Calculated properties

crystal	case	theory	result
benzotriazole adsorbed on bare Ir(111)	undissociated, 0.98 molecules/nm²	r²SCAN+rVV10	shortest C(adsorbate)-Ir(surface) bond length 2.14 Å; shortest N(adsorbate)-Ir(surface) bond length 2.15 Å; maximum change in C–C bond length upon adsorption 0.105 Å; maximum change in N–N bond length upon adsorption 0.085 Å; largest C-N bond length change upon adsorption 0.028 Å
CH2CCH2* on Si-terminated IrSi(011) (setting with b < a < c)	-	rev-vdW-DF2	shortest adsorbate-to-substrate C–Ir bond distance 2.27 Å; shortest adsorbate-to-substrate C–Si bond distance 1.91 Å; longest C–H bond in the adsorbed species 1.10 Å; length of the longest C-C bond within the adsorbed species 1.53 Å
CH3CHCHC(CH3)O adsorbed on IrAl(110) exposing both Al and Ir atoms	-	rev-vdW-DF2	shortest adsorbate-to-substrate C–Ir bond distance 2.19 Å; shortest adsorbate-to-substrate O–Al bond distance 1.82 Å; length of the longest C-C bond within the adsorbed species 1.52 Å; C–O bond distance in the adsorbate 1.36 Å